First-principles data

## ScRhIr2 (space group P4/mmm)
SevenNet-0 (machine-learned potential) results
formation energy: -0.62 eV/atom

## Sb2S2Te (space group No. 166), under biaxial strain of +1.5% in the (0001) plane, other dimensions fixed
r2SCAN+D3(BJ) results
mean distance to the nearest neighbour: 2.789 Å
shortest distance from Sb to its first shell of neighbours: 2.700 Å
longest distance from Sb to its first shell of neighbours: 2.700 Å